Hf₂NBr₂ (space group #164)
functional: r2SCAN+rVV10, for the best-conducting or the mean polarisation
Epl of the lowest plasmon mode (best-conducting or average polarization): 20.76 eV

PtZnAs (space group #216)
functional: r2SCAN, for the best-conducting or the mean polarisation
Epl of the lowest plasmon mode (best-conducting or average polarization): 15.78 eV

AuGa (space group #62)
functional: r2SCAN, for the best-conducting or the mean polarisation
Epl of the lowest plasmon mode (best-conducting or average polarization): 12.31 eV

Ba₃N₄ (space group #71)
functional: r2SCAN+rVV10, for the best-conducting or the mean polarisation
Epl of the lowest plasmon mode (best-conducting or average polarization): 2.68 eV

BaHf₂S₄ (space group #10)
functional: r2SCAN, for the best-conducting or the mean polarisation
Epl of the lowest plasmon mode (best-conducting or average polarization): 1.82 eV

LiCaCd (space group #62)
functional: r2SCAN, for the best-conducting or the mean polarisation
remark: above a zero of ε1 at 3.64 eV that is too damped to count
Epl of the lowest plasmon mode (best-conducting or average polarization): 8.56 eV

Zr₂SiAs₃ (space group #115)
functional: r2SCAN+rVV10, for the best-conducting or the mean polarisation
Epl of the lowest plasmon mode (best-conducting or average polarization): 19.25 eV

BaAl₂ (space group #227)
functional: r2SCAN, for the best-conducting or the mean polarisation
Epl of the lowest plasmon mode (best-conducting or average polarization): 11.13 eV

Lu4PbC2Sb (space group P-6m2), wavelength: 633, thickness: 10
functional: r2SCAN+rVV10, for the best-conducting or the mean polarisation
Epl of the lowest plasmon mode (best-conducting or average polarization): 15.65 eV
photon energy for an interband contribution of 1 to the imaginary permittivity (light polarized along the best-conducting direction or polarization-averaged): 0.40 eV

ThAlSiC2 (space group P3m1), wavelength: 633, thickness: 10
functional: r2SCAN, for the best-conducting or the mean polarisation
Epl of the lowest plasmon mode (best-conducting or average polarization): 17.36 eV

Li₅Hg₂Bi₅ (space group #123)
functional: r2SCAN+rVV10, for the best-conducting or the mean polarisation
Epl of the lowest plasmon mode (best-conducting or average polarization): 11.97 eV

PdAuAl₄ (space group #123)
functional: r2SCAN, for the best-conducting or the mean polarisation
Epl of the lowest plasmon mode (best-conducting or average polarization): 2.56 eV

NiAs-type ZrTe (space group #194)
functional: r2SCAN+D4, for the best-conducting or the mean polarisation
Epl of the lowest plasmon mode (best-conducting or average polarization): 18.08 eV

rock-salt SnSb
functional: r2SCAN, for the best-conducting or the mean polarisation
remark: above a zero of ε1 at 0.93 eV that is too damped to count
Epl of the lowest plasmon mode (best-conducting or average polarization): 4.99 eV

KTlC₄ (space group #164)
functional: r2SCAN+rVV10, for the best-conducting or the mean polarisation
Epl of the lowest plasmon mode (best-conducting or average polarization): 6.93 eV

Hg₃Cd (space group #194)
functional: r2SCAN+rVV10, for the best-conducting or the mean polarisation
Epl of the lowest plasmon mode (best-conducting or average polarization): 6.79 eV

Tl₂Te₂Br (space group #38)
functional: r2SCAN+rVV10, for the best-conducting or the mean polarisation
Epl of the lowest plasmon mode (best-conducting or average polarization): 2.49 eV

TaCoSi (space group Pnma)
functional: r2SCAN+rVV10, for the best-conducting or the mean polarisation
remark: above a zero of ε1 at 0.15 eV that is too damped to count
Epl of the lowest plasmon mode (best-conducting or average polarization): 22.28 eV

CsCu4S3 (space group P4/mmm)
functional: r2SCAN+rVV10, for the best-conducting or the mean polarisation
Epl of the lowest plasmon mode (best-conducting or average polarization): 0.92 eV

CoPtO₂ delafossite
functional: r2SCAN, for the best-conducting or the mean polarisation
Epl of the lowest plasmon mode (best-conducting or average polarization): 5.24 eV

Lu2TaAlC2 (space group P63/mmc)
functional: r2SCAN, for the best-conducting or the mean polarisation
remark: above a zero of ε1 at 2.72 eV that is too damped to count
Epl of the lowest plasmon mode (best-conducting or average polarization): 17.45 eV

Pt₂ZrAl (space group #194)
functional: r2SCAN, for the best-conducting or the mean polarisation
remark: above a zero of ε1 at 1.12 eV that is too damped to count
Epl of the lowest plasmon mode (best-conducting or average polarization): 14.01 eV

LiMgPd₂Sb₂ (space group #115)
functional: r2SCAN, for the best-conducting or the mean polarisation
Epl of the lowest plasmon mode (best-conducting or average polarization): 2.59 eV

NiAl₃Ge (space group #166)
functional: r2SCAN, for the best-conducting or the mean polarisation
Epl of the lowest plasmon mode (best-conducting or average polarization): 16.45 eV